DFT results

cyclo[CCCHCHCH]* → CHCHCHCC* on Mo(111) was studied in r2SCAN+rVV10//rev-vdW-DF2 (remark: not checked against measurements), where its Δ$_{r}$E for separately adsorbed species equals -0.32 eV. Within r2SCAN+rVV10, the reaction Ru(cymene)(chd) → C16H21Ru* + H* (by C-H scission; Ru(cymene)(chd) = (1,3-cyclohexadiene)(p-cymene)ruthenium) at a full inhibitor layer of acetylacetone (enol) (bound by Hacac → C5H7O2* + ½ H2; 2.5 per nm²), less one molecule per cell, on clean Ru(0001) (1.57 nm² cell) (remark: not checked against measurements; a spectator ligand has slipped on or left its metal; other bonds change too) is found to have a reaction energy before product desorption, relative to the separated reactants of -0.92 eV.